Zn3AuCd2 [No. 166], biaxially strained by +1% in the (0001) plane by DFT-r2SCAN (remark: doubtful) -> strain energy 1.083 meV/atom
Hg5STe4 [Imm2], +3% biaxial strain in the (010) plane, other dimensions held by DFT-PBEsol -> strain energy 16.89 meV/atom, mean in-plane stress σ_∥ (positive = tensile) 2.579 GPa
COTe [No. 160], uniaxial strain ∥ [11-20]: +1% by vdW-DF-cx -> strain energy -0.030 meV/atom, uniaxial normal stress (compression negative) 0.072 GPa
BiNbO4 (bismuth niobate) [No. 15], biaxially strained by -1.5% in the (010) plane by DFT-r2SCAN -> strain energy 5.958 meV/atom, mean in-plane stress σ_∥ (positive = tensile) -4.643 GPa
Pd5Fe2 [No. 15], uniaxial strain ∥ [010]: -1.6% by MACE-MPA-0 (machine-learned potential) -> strain energy 1.826 meV/atom, uniaxial normal stress (compression negative) -2.465 GPa
Ga2IBr [C2/m], -1.6% biaxial strain in the (001) plane by r2SCAN+D3(BJ) -> strain energy 2.968 meV/atom, mean in-plane stress σ_∥ (positive = tensile) -0.857 GPa
Ga2In4P5As [No. 156], +4.5% strain along the [1-100] axis, no transverse cell relaxation by DFT-r2SCAN -> strain energy 17.76 meV/atom, uniaxial normal stress (compression negative) 5.073 GPa
GaIn5As3Sb3 [No. 25], biaxially strained by +0.75% in the (100) plane by DFT-r2SCAN -> strain energy 1.079 meV/atom, mean in-plane stress σ_∥ (positive = tensile) 0.767 GPa
ScBaB2O6 [No. 148], uniaxial strain ∥ [1-100]: -2% by SevenNet-0 (machine-learned potential) -> strain energy 1.530 meV/atom, uniaxial normal stress (compression negative) -1.741 GPa
Ni3Pd3Fe2 [No. 47], biaxially strained by -3% in the (001) plane by DFT (LDA) -> strain energy 21.09 meV/atom, mean in-plane stress σ_∥ (positive = tensile) -9.980 GPa
In2Ag3Cu3 [No. 166], biaxially strained by -3% in the (10-10) plane by DFT-r2SCAN (remark: doubtful) -> strain energy 12.83 meV/atom
zinc metagermanate ilmenite, strained +1.5% in shear between [1-100] and [0001] by DFT-PBEsol -> strain energy 0.184 meV/atom, tangential stress 0.406 GPa